{"formula": "monoclinic ZrO2", "case": "Cl-La pair (Cl_O–La_Zr), charge -1, spin 1/2, on the O site with 3 Zr at a mean 2.09 Å, about C1 symmetry, nucleus: Cl with 2 Zr at 2.46 to 2.49 Å, 2 O at 2.60 to 2.67 Å and 1 La at 2.78 Å, part of the defect, 2.49 Å from the atom with the most spin", "xc": "HSE", "remark": "the isotropic part lacks core polarization; in a test radical the isotropic part was over 25% off the all-electron value", "Fermi contact term for ³⁵Cl [MHz]": -2.56, "axial part b of the chlorine-35 hyperfine interaction (where A∥ = a + 2b) [MHz]": -0.38}
{"formula": "α-Al2O3", "sg": "R-3c, rhombohedral", "case": "Cl-Zr pair (Cl_O–Zr_Al), charge +1, spin 1/2, about C1 symmetry, nucleus: Cl with 3 Al at 2.13 to 2.27 Å and 1 Zr at 2.39 Å, part of the defect, 2.39 Å from the atom with the most spin", "xc": "r2SCAN on HSE06 geometries", "remark": "the isotropic part lacks core polarization; in a test radical the isotropic part was over 25% off the all-electron value", "Fermi contact term for ³⁵Cl [MHz]": 0.39, "axial part b of the chlorine-35 hyperfine interaction (where A∥ = a + 2b) [MHz]": 1.00}
{"formula": "monoclinic Ga2O3", "case": "Ca-Cl pair (Ca_Ga–Cl_O), charge +2, spin 1, on the Ga site with 4 O at a mean 1.84 Å and the O site with 3 Ga at a mean 1.91 Å, about C1 symmetry, nucleus: Cl with 2 Ga at 2.36 Å and 1 Ca at 2.60 Å, part of the defect, 3.13 Å from the atom with the most spin", "xc": "DD-PBE0 on HSE06 geometries", "remark": "the isotropic part lacks core polarization", "Fermi contact term for ³⁵Cl [MHz]": 0.17, "axial part b of the chlorine-35 hyperfine interaction (where A∥ = a + 2b) [MHz]": 0.74}